{"formula": "amorphous InGaZnO4 of low density (4.75 g/cm³)", "case": "O atom (bonded to 1 In and 2 Ga; to 1 In, 1 Ga and 1 Zn without the defect; 1.56 Å from the defect) at an O vacancy (charge 0; the missing O was bonded to 2 Ga and 1 Zn; nearest metals Ga at 2.1 Å, Ga at 2.4 Å, Zn at 2.6 Å, In at 3.6 Å and In at 3.6 Å)", "xc": "HSE06 on r2SCAN geometries", "remark": "such values missed their lab check; a learned potential made the glass", "C_Q(¹⁷O) [MHz]": 5.93}